{"compound": "Ru(0001)-p(2×2)-O (θ = 1/4, hcp sites)", "system": "C atom (in CO; bonded to O, and to Ru of the surface) of the adsorbed product of the step Ru(dmbd)(CO)3 → Ru(dmbd)(CO)2* + CO* (dmbd = 2,3-dimethylbutadiene), 0.99 nm⁻² coverage", "method": "RPBE ΔSCF on r2SCAN+rVV10 geometries", "remark": "not checked against measurements; the product may have lower forms", "shift in carbon 1s binding energy, after adding the work function of the surface without adsorbates, from that of carbon bonded to oxygen and ruthenium in Ru(dmbd)(CO)₃ vapor [eV]": -2.24}
{"compound": "OH-terminated m-ZrO₂(1̄11) (4.5 bridging OH nm⁻²)", "system": "C atom (bonded to 3 H and N; one of 2 alike) of intact adsorbed SiMe3(NMe2), 0.75 nm⁻² coverage", "method": "HSE06 ΔSCF on r2SCAN+rVV10 geometries", "remark": "not checked against measurements; a bond of the surface opens", "shift in carbon 1s binding energy from its value for C bonded to 3 H and one N in N,N-dimethyltrimethylsilylamine vapour [eV]": -1.09}
{"compound": "Ir(111)-(2×2) with 0.25 ML of O in fcc sites", "system": "C atom (in C5MoO5; bonded to O and Mo; C-O 1.14 Å, C-Mo 2.00 Å; one of 2 alike) of reacted Mo(CO)6 (split into C5MoO5 (on Ir and O) and CO (on Ir)), 0.98 nm⁻² coverage", "method": "RPBE ΔSCF on r2SCAN+rVV10 geometries", "remark": "not checked against measurements; other products may be lower", "C 1s core-level shift (work function of the adsorbate-free surface added) with respect to C bound to O and Mo in gaseous molybdenum hexacarbonyl [eV]": -2.06}
{"compound": "non-crystalline Al₂O₃ carrying 7.2 OH per nm² of surface", "system": "C atom (in a molecule with no bond to the surface; bonded to 2 C and S) of intact adsorbed PhSH, 0.90 nm⁻² coverage", "method": "HSE06 ΔSCF on r2SCAN+rVV10 geometries", "remark": "not checked against measurements; one small patch, and a learned potential made the glass; the surface is metastable, as it has a lower form", "core-level C 1s binding-energy shift (relative to C bonded to 2 C and S in gaseous PhSH) [eV]": -0.12}
{"compound": "Mo(110) slab with a p(2×1) array of O adatoms in threefold-coordinated hollows (½ monolayer)", "system": "C atom (in C3H9Si; bonded to 3 H and Si; one of 3 alike) of reacted SiMe3(OEt) (split into C3H9Si (on O) and C2H5O (on Mo)), 0.89 nm⁻² coverage", "method": "PBEsol ΔSCF on r2SCAN+rVV10 geometries", "remark": "not checked against measurements; other products may be lower", "core-level C 1s binding-energy shift (relative to C bonded to 3 H and Si in gaseous SiMe3(OEt), after adding the adsorbate-free surface's work function) [eV]": -0.54}
{"compound": "amorphous SiO2 with 4.1 OH per nm²", "system": "C atom (in CO2; bonded to 2 O, and to O of the surface) of reacted CO2 (inserted into a surface Si-O bond), coverage 0.69 per nm²", "method": "PBEsol ΔSCF on r2SCAN+rVV10 geometries", "remark": "not checked against measurements; one small patch, and a learned potential made the glass; the surface is metastable, as it has a lower form; other products may be lower; less sure, as electrons probably drifted into a level that the hole pulls down", "C 1s core-level shift with respect to C bound to 2 O atoms in gaseous CO₂ [eV]": -0.95}
{"compound": "non-crystalline InGaZnO₄ carrying 6.9 OH per nm² of surface", "system": "C atom (in C4H10Al; bonded to 2 H, C and Al; C-C 1.54 Å, C-Al 2.01 Å) of reacted AlEt3 (split into C4H10Al (on O) and C2H5 (on Ga)), 0.86 nm⁻² coverage", "method": "r2SCAN ΔSCF on r2SCAN+rVV10 geometries", "remark": "not checked against measurements; one small patch, and a learned potential made the glass; the surface is metastable, as it has a lower form; other products may be lower", "core-level shift (CLS) of C 1s relative to carbon bonded to 2 H, one C and one Al in the free AlEt3 molecule [eV]": -0.98, "initial-state part of the C 1s shift (relative to C bonded to 2 H, C and Al in gaseous AlEt3) [eV]": 0.23, "final-state (screening) part of the C 1s shift (relative to C bonded to 2 H, C and Al in gaseous AlEt3) [eV]": -1.21}
{"compound": "hydroxylated monoclinic HfO2(001), with 7.6 bridging OH per nm²", "system": "C atom (in C6H16HfN2; bonded to 2 H, N and C; one of 2 alike) of the adsorbed product of the step O-H* + O-Hf(NEtMe)3* → (O)2Hf(NEtMe)2* + HNEtMe (earlier: Hf(NEtMe)4 binds at O-H and loses NEtMe as HNEtMe), coverage 0.95 per nm²", "method": "PBEsol ΔSCF on r2SCAN+rVV10 geometries", "remark": "not checked against measurements; the product may have lower forms", "XPS chemical shift of C 1s vs. C bonded to 2 H, N and C in Hf(NEtMe)4(g) [eV]": -0.13}
{"compound": "AlN", "system": "C_Al center, charge +1, atom: C with 4 N at 1.57 to 1.59 Å, part of the defect", "method": "PBEsol ΔSCF on r2SCAN geometries", "remark": "such values missed their lab check", "C 1s core-level binding energy shift relative to substitutional C on the N site in charge state -1 [eV]": 9.01}
{"compound": "clean NiAl(110)", "system": "C atom (bonded to 3 H and C; one of 2 alike) of intact adsorbed AlMe2(OiPr), 1.08 nm⁻² coverage", "method": "PBEsol ΔSCF on r2SCAN+rVV10 geometries", "remark": "not checked against measurements", "core-level C 1s binding-energy shift (relative to C bonded to 3 H and C in gaseous AlMe2(OiPr), after adding the adsorbate-free surface's work function) [eV]": -0.96}
{"compound": "bare TiN(100)", "system": "C atom (in C8H10O2Ru; bonded to 3 C and Ru; one of 2 alike) of the adsorbed product of the step Ru(dmbd)(CO)3 → Ru(dmbd)(CO)2* + CO* (dmbd = 2,3-dimethylbutadiene), coverage 0.86 per nm²", "method": "PBEsol ΔSCF on r2SCAN+rVV10 geometries", "remark": "not checked against measurements; the product may have lower forms; a charge-transfer final state, so the main line may lie higher", "core-level C 1s binding-energy shift (relative to C bonded to 3 C and Ru in gaseous Ru(dmbd)(CO)3, after adding the adsorbate-free surface's work function) [eV]": -3.15}
{"compound": "bare CoSi₂(111) slab whose topmost trilayer is Si–Co–Si", "system": "C atom (bonded to 2 H, N and C; one of 4 alike) of intact adsorbed Zr(NEtMe)4, 0.91 nm⁻² coverage", "method": "r2SCAN ΔSCF on r2SCAN+rVV10 geometries", "remark": "not checked against measurements", "core-level C 1s binding-energy shift (relative to C bonded to 2 H, N and C in gaseous Zr(NEtMe)4, after adding the adsorbate-free surface's work function) [eV]": 0.19, "initial-state part of the C 1s shift (relative to C bonded to 2 H, N and C in gaseous Zr(NEtMe)4, after adding the adsorbate-free surface's work function) [eV]": 2.13, "final-state (screening) part of the C 1s shift (relative to C bonded to 2 H, N and C in gaseous Zr(NEtMe)4, after adding the adsorbate-free surface's work function) [eV]": -1.94}
{"compound": "4H-SiC", "space_group": "P63mc", "system": "Mg on Si's site next to interstitial H, 4H polytype, charge -1, on the Si site with 4 C at 1.88 to 1.89 Å, atom: C with 3 Si at 1.80 to 1.83 Å and 1 Mg at 2.00 Å, 2.0 Å from the defect", "method": "PBEsol ΔSCF on r2SCAN geometries", "remark": "such values missed their lab check", "ΔE_B(C 1s) relative to the same site in the perfect lattice [eV]": -1.51, "C 1s binding energy minus its site-averaged value in the defect-free lattice [eV]": -1.54}
{"compound": "pristine (001) facet of C54-type TiSi₂", "system": "C atom (in C6H7; bonded to 3 C, and to Ti of the surface) of reacted Pt(MeCp)Me3 (split into C3H9Pt (on Si and Ti) and C6H7 (on Ti)), 0.64 nm⁻² coverage", "method": "RPBE ΔSCF on r2SCAN+rVV10 geometries", "remark": "not checked against measurements; the thin slab distorts; the surface is metastable, as it has a lower form; other products may be lower", "core-level C 1s binding-energy shift (relative to C bonded to 3 C and Pt in gaseous Pt(MeCp)Me3, after adding the adsorbate-free surface's work function) [eV]": -2.14}
{"compound": "bixbyite (Ia-3) In₂O₃ with a hydroxylated (111) face carrying bridging OH at an areal density of 3.4 nm⁻²", "system": "C atom (in C9H24HfN3; bonded to 2 H, N and C; one of 3 alike) of the adsorbed product of the step O-H* + Hf(NEtMe)4 → O-Hf(NEtMe)3* + HNEtMe, 0.56 nm⁻² coverage", "method": "r2SCAN ΔSCF on r2SCAN+rVV10 geometries", "remark": "not checked against measurements; the product may have lower forms", "XPS chemical shift of C 1s vs. C bonded to 2 H, N and C in Hf(NEtMe)4(g) [eV]": -1.45, "initial-state part of the C 1s shift (relative to C bonded to 2 H, N and C in gaseous Hf(NEtMe)4) [eV]": -0.42, "final-state (screening) part of the C 1s shift (relative to C bonded to 2 H, N and C in gaseous Hf(NEtMe)4) [eV]": -1.03}
{"compound": "SiO₂ on the polar planes of SiC (4H polytype, model 4)", "system": "C atom (bonded to 1 C at 1.52 Å and 3 Si at 1.95 to 2.01 Å; 1.5 Å from the defect's centre; 1.3 Å into the 4H-SiC from the interface at the Si face (0001) of 4H-SiC) at a C dangling bond (backed by three C, a C on a Si site of the top layer) (charge +1; 1.2 Å into the 4H-SiC from the interface at the Si face (0001) of 4H-SiC) in a stack", "method": "r2SCAN ΔSCF on HSE06 geometries", "remark": "atoms' shifts narrowly missed their lab check; one small model of the interface", "E_B(C 1s, with defect) − E_B(C 1s, same atom without defect) [eV]": 0.99}